## Nb₂W (space group I4/mmm)
PBEsol results
formation energy: 0.0 eV per atom